Simulation summary

compound	symmetry	case	functional	result
Nb2S3O	Pm	-	DFT-r2SCAN	density of electronic states g(E) within roughly 0.4 eV on either side of the Fermi level 0.426 states/eV per atom
BaInZnGa2	F222	-	r2SCAN+D3(BJ)	density of electronic states g(E) within roughly 0.4 eV on either side of the Fermi level 0.301 states/eV per atom
MoHfGe	Pnma	+4.5% equibiaxial strain in (100), other strain components zero	r2SCAN+SOC	density of electronic states g(E) within roughly 0.4 eV on either side of the Fermi level 0.459 states/eV per atom
Ga2AlZn3Y6	Immm	+3.6% [001] uniaxial strain	vdW-DF-cx	density of electronic states g(E) within roughly 0.4 eV on either side of the Fermi level 0.658 states/eV per atom
AgPt8	I4/mmm	-	BEEF-vdW	density of electronic states g(E) within roughly 0.4 eV on either side of the Fermi level 1.496 states/eV per atom
Al4Ir6VTa	I4/mmm	+2.4% [001] uniaxial strain	DFT-r2SCAN	density of electronic states g(E) within roughly 0.4 eV on either side of the Fermi level 0.350 states/eV per atom; elastic strain energy 6.849 meV per atom; uniaxial stress σ (positive in tension) 6.692 GPa
ZrGd3O	P-4m2	-4.5% [001] uniaxial strain	LDA+U	density of electronic states g(E) within roughly 0.4 eV on either side of the Fermi level 0.914 states/eV per atom; max. atomic spin moment ms 6.990 μB
PbSi2CGe2	Cm	-	DFT (LDA)	density of electronic states g(E) within roughly 0.4 eV on either side of the Fermi level 0.050 states/eV per atom